According to DD-PBE0 on HSE06 geometries, Zn on Ga's site next to interstitial H in InGaZnO4 (space group P2/m) (Ga and Zn ordered in rows, charge +1, spin 1/2, about C1 symmetry) has an integrated spin density summed over all Ga sites of -0.01 electrons, an integrated spin density summed over all H sites of 0.00 electrons, an integrated spin density summed over all In sites of -0.01 electrons, an integrated spin density summed over all O sites of 1.00 electrons and an integrated spin density summed over all Zn sites of 0.02 electrons.